Simulation summary

Q: What does PET-MAD-S 1.6+D3(BJ) (machine-learned potential) give for orthorhombic AsGaIn2P2 (Imm2, No. 44) ((001) plane strained biaxially by +0.75%)?
A: The strain-induced change in total energy is 0.766 meV per atom and the average in-plane normal stress (+ tensile, − compressive) is 0.665 GPa.

Q: What does PET-OMAD-S (machine-learned potential) give for trigonal ordered Mg0.5Zn0.5O (P3m1, No. 156) (-0.5% [1-100] uniaxial strain)?
A: The strain-induced change in total energy is 0.107 meV per atom and the uniaxial stress σ (positive in tension) is -0.574 GPa.

Q: What does DFT-LDA give for rhombohedral CdO6Sn2Zn (R3, No. 146) (+3.6% [0001] uniaxial strain)?
A: The strain-induced change in total energy is 6.501 meV per atom and the uniaxial stress σ (positive in tension) is 5.204 GPa.

Task: estimate the rev-vdW-DF2 result for Ge2BiSbS5 (R3m) (+0.8% uniaxial strain along [0001]).
Answer: strain-induced change in total energy 0.113 meV per atom and uniaxial stress σ (positive in tension) 0.278 GPa

Q: What does revPBE give for a sheet of BiSbSe3 (both in-plane lattice constants changed by +2.4%) (remark: doubtful: it includes the strain energy of another functional's geometry)?
A: The strain-induced change in total energy is -9.842 meV per atom.

Q: What does PET-OMat-S (machine-learned potential) give for trigonal AlGaIn4N6 (P3m1, No. 156) (+1% [11-20] uniaxial strain)?
A: The strain-induced change in total energy is 0.806 meV per atom and the uniaxial stress σ (positive in tension) is 1.752 GPa.

Task: estimate the PET-MAD-S 1.6 (machine-learned potential) result for Co6Nb7 mu phase ((0001) plane strained biaxially by +3%).
Answer: strain-induced change in total energy 25.11 meV per atom and average in-plane normal stress (+ tensile, − compressive) 9.235 GPa

Q: What does DFT (PBEsol) give for orthorhombic Al2AsGaP2 (Imm2, No. 44) (+4.5% [001]/[100] shear strain)?
A: The strain-induced change in total energy is 7.790 meV per atom and the shear stress component is 2.622 GPa.

Task: estimate the PET-MAD-S 1.6 (machine-learned potential) result for rhombohedral In7Te10 (R32, No. 155) (+2.4% (11-20) biaxial strain, out-of-plane dimension fixed).
Answer: strain-induced change in total energy 5.194 meV per atom and average in-plane normal stress (+ tensile, − compressive) 0.845 GPa

Task: estimate the PET-OMAD-S+D3(BJ) (machine-learned potential) result for tetragonal ordered Cd0.25Hg0.75Br2 (P-42m, No. 111) ((001) plane strained biaxially by -2%).
Answer: strain-induced change in total energy 1.029 meV per atom and average in-plane normal stress (+ tensile, − compressive) -0.304 GPa

Task: estimate the CHGNet 0.3.0 (machine-learned potential) result for cubic barium titanate ((001) plane strained biaxially by +1.2%).
Answer: strain-induced change in total energy 3.141 meV per atom and average in-plane normal stress (+ tensile, − compressive) 3.072 GPa

Q: What does DFT (PBE) give for orthorhombic NbO8Ti2Zr (C222, No. 21) ((010) plane strained biaxially by +1.6%)?
A: The strain-induced change in total energy is 4.732 meV per atom and the average in-plane normal stress (+ tensile, − compressive) is 3.949 GPa.